DFT-r2SCAN predicts that H segregant at the Σ3 (111)[1-10] STGB in bcc W (most stable interstitial site, one solute atom per 0.70 nm²) (remark: this method missed its lab check) has a solute binding energy relative to an interstitial site in bulk W, negative if bound of -1.18 eV.